Simulation summary

wurtzite AlN with Gd on 16.7% of the cation sites, (0001) film at +2% biaxial strain, one quasi-random Al40Gd8N48 cell by DFT-LDA (remark: not checked against measurements) → lattice constant a 3.272 Å, lattice constant c 4.975 Å
N-substituted o-HfO2 (Pca2₁, polar) with N on 3.12% of anion sites and compensating vacancies on 1.56% of O sites, +2% biaxially strained (001) film, modeled with a cell of Hf32O61N2 by GGA-PBEsol (remark: not checked against measurements) → lattice constant a 5.329 Å, lattice constant b 5.120 Å, lattice constant c 5.000 Å
polar orthorhombic (Pca21) HfO2 with Y on 12.5% of the cation sites and compensating vacancies on 3.12% of the O sites, (111) film at 0% biaxial strain, one quasi-random Hf28Y4O62 cell by r²SCAN (remark: not checked against measurements) → lattice constant a 5.252 Å, lattice constant b 5.078 Å, lattice constant c 5.127 Å
polar Pca2₁ phase of HfO2 with 6.25 cat.% Sc and compensating vacancies on 1.56% of O sites, (001) film, in-plane biaxial strain -1%, a single quasi-random Hf30Sc2O63 configuration by GGA-PBEsol (remark: not checked against measurements) → lattice constant a 5.169 Å, lattice constant b 4.967 Å, lattice constant c 5.087 Å
Sr-substituted ZnO in the layered hexagonal phase, kept flat, with Sr at 8.33% cation-site occupancy, zero pressure, one Zn44Sr4O48 SQS by r²SCAN+rVV10 (remark: not checked against measurements) → lattice constant a 3.469 Å, lattice constant c 4.540 Å
Gd-substituted GaN in the layered hexagonal phase, kept flat, with Gd at 8.33% cation-site occupancy, +3% biaxial strain relative to the wurtzite phase's (0001) plane, one Ga44Gd4N48 SQS cell by r²SCAN+rVV10 (remark: not checked against measurements) → lattice constant a 3.332 Å, lattice constant c 4.817 Å
Zn-doped rocksalt GaN with 12.5% cation substitution and charge-compensating vacancies on 4.17% of the nitrogen sites, zero pressure, one Ga42Zn6N46 SQS by r²SCAN (remark: not checked against measurements) → lattice constant a 4.255 Å
polar Pca2₁ phase of HfO2 with 6.25 cat.% Nd and compensating vacancies on 1.56% of O sites, (111) film, in-plane biaxial strain +2%, a single quasi-random Hf30Nd2O63 configuration by r²SCAN (remark: not checked against measurements) → lattice constant a 5.321 Å, lattice constant b 5.100 Å, lattice constant c 5.129 Å
wurtzite AlN with Lu on 8.33% of the cation sites, (0001) film at +1% biaxial strain, one quasi-random Al44Lu4N48 cell by r²SCAN (remark: not checked against measurements) → lattice constant a 3.192 Å, lattice constant c 4.982 Å
V2AlC MAX phase [P63/mmc] by GGA-PBEsol → lattice constant a 2.878 Å, lattice constant c 13.0266 Å; vs measured: a = 2.91, c = 13.19 Å (MAX phase)
Nb- and N-doped o-ZrO2 (Pca2₁), Nb on 12.5% of cation sites and N on 6.25% of anion sites, zero pressure, one Zr28Nb4O60N4 SQS by GGA-PBEsol (remark: not checked against measurements) → lattice constant a 5.244 Å, lattice constant b 5.027 Å, lattice constant c 5.060 Å
zincblende Al0.75Sc0.25N with 2.08% Y cation substitution, zero pressure, one Al35Sc12YN48 SQS by DFT-LDA (remark: not checked against measurements) → lattice constant a 4.475 Å